DFT results

Calculations on Pm-3m ThTe(110) on Fm-3m Na2O(110) with r2SCAN+rVV10 yield a shortest distance across the interface of 2.24 Å and an interfacial dipole energy of 1.59 eV.
With r²SCAN, we obtain for BiMg on a-HfO$_2$ (remark: a learned potential made the glass) a vacuum WF of the gate electrode with the dielectric removed of 3.555 eV and a work of separation W$_{sep}$ without relaxation of 1.777 J/m2.
Calculations on Cmc21 Gd3GaO6(110) on P42/nmc ZrO2(100) with r2SCAN+rVV10 yield a work of separation (WoS) of 2.10 J/m2, a shortest distance across the interface of 2.10 Å and an interfacial dipole energy of -0.23 eV.
Calculations on Rh(110) [Fm$\bar{3}$m] on a SrGeO$_3$(10$\bar{1}$) [C2/c] substrate with r2SCAN+rVV10 (remark: this method failed a lab check: work of separation) yield a work of separation (WoS) of 0.88 J/m2.